ωB97X-D3(BJ) run on gaseous VOF3, name: trifluorooxovanadium finished: energy of zero-point vibrations = 0.305 eV, minimum harmonic frequency ω_min = 207 1/cm, max. harmonic vib. freq. = 1200 1/cm